DFT results

[r2SCAN] an O vacancy with added H near the interface of SiO2 on relaxed Si0.25Ge0.75(001), 0.0 Å into the amorphous SiO2 from interface 1 (remark: one site in one model; not checked against measurements): binding energy (positive if bound) relative to interstitial H 8.6 Å into the Si0.25Ge0.75 (Fermi level at the VBM of Si0.25Ge0.75) = 0.45 eV, binding energy (positive if bound) relative to interstitial H 8.6 Å into the Si0.25Ge0.75 (Fermi level at mid-gap of Si0.25Ge0.75) = 0.59 eV, binding energy (positive if bound) relative to interstitial H 8.6 Å into the Si0.25Ge0.75 (Fermi level at the CBM of Si0.25Ge0.75) = 0.59 eV